DFT results

## diplatinum silicide (space group #139), randomly located silicon vacancy defects (V_Si), defect-to-lattice-site ratio 6.1:100, corresponding to 18% of the silicon positions
r2SCAN on PBEsol geometries results
remark: even the perfect host changes shape in PBEsol, so it may not keep this structure
density of states at the Fermi level: 0.27 states/(eV atom)

## iridium (space group #225), O atoms dispersed at random in the lattice interstices, 2.9 for every 100 atomic sites of the perfect crystal
r2SCAN on PBEsol geometries results
density of states at the Fermi level: 0.86 states/(eV atom)

## ruthenium (space group #194), freestanding 1.07 nm thick membrane with (0001) surface orientation, made, 5 monolayers
PBEsol + non-self-consistent spin-orbit coupling on rescaled r2SCAN geometries results
density of states at the Fermi level: 1.18 states/(eV atom)

## Pt (space group Fm-3m), free-standing 0.58 nm diameter [111] nanowire, 12 atoms per repeat
r2SCAN on rescaled PBEsol geometries results
remark: its moments gain little, and may vanish with more k-points
density of states at the Fermi level: 0.948 states/(eV atom)

## ruthenium aluminide (space group #221), freestanding 1.04 nm thick membrane with (100) surface orientation, made, 7-layer slab, Al-terminated on both sides
PBEsol + non-self-consistent spin-orbit coupling on rescaled r2SCAN geometries results
density of states at the Fermi level: 0.541 states/(eV atom)

## nickel monoaluminide (space group #221), freestanding 1.21 nm thick membrane with (110) surface orientation, made, thickness: 6 atomic layers, adsorbate: N (ordered, top side only), coverage: 8.6 atoms/nm²
PBEsol on rescaled r2SCAN geometries results
density of states at the Fermi level (per atom of the conductor): 0.516 states/(eV atom)

## tungsten disilicide (space group #139), freestanding 0.23 nm thick membrane with (110) surface orientation, made, number of atomic layers N = 1
PBEsol on rescaled r2SCAN geometries results
density of states at the Fermi level: 0.690 states/(eV atom)

## tantalum (space group #229), H atoms dispersed at random in the lattice interstices, 6.0 for every 100 atomic sites of the perfect crystal
r2SCAN on PBEsol geometries results
density of states at the Fermi level: 1.1 states/(eV atom)